Calculated properties

formula & space group & system & theory & remark & result & measured \\
\hline
6H-GeC & P63mc & neutral Ge interstitial, 36-atom cell, C-rich & rev-vdW-DF2 & doubtful: it includes the strain energy of another functional's geometry & ΔE_f 7.3 eV & - \\
YCrO3 & Pnma & (100) surface, 11.2 Å film & GGA-PBE & not the ground state & maximum atom-resolved spin moment 2.744 Bohr magnetons & - \\
ilmenite-type cadmium metastannate & - & (0001) facet, 15.0 Å thick film & GGA-PBEsol & - & calculated band-gap energy 1.5 eV & bulk CdSnO3 (ilmenite, R-3): band gap = 3.07 eV \\
ZrSSe & P3m1 & sheet, 1 layer & HSE06@PBE & doubtful & ionisation energy 6.2 eV & - \\